vdW-DF2 predicts that indium replacing silicon (site 8 of 8) in ordered Hf1.5Ti1.5WSi4 [#6] (1 in every 16 substituted) (remark: doubtful: it includes the strain energy of another functional's geometry) has an energy of substitution of 1.3 eV. r2SCAN meta-GGA gives intermetallic Ca2Rh3Pt [#166] a lattice parameter a of 5.299 Å and a cell parameter along the c axis of 13.18 Å.